Crystal, Symmetry, System, Theory, Result
InV0.75P0.25O4, Cmcm, random alloy, r2SCAN, mixing energy 5.4 meV/atom; Ω (regular solution model) 0.174 eV per shared site; density ρ 4.71 g/cm^3; excess volume relative to Vegard's law -0.1 %
Cu₂Cd₀.₆Zn₀.₄GeTe₄, I-42m, disordered solid solution, r2SCAN+rVV10, formation energy -0.20 eV per atom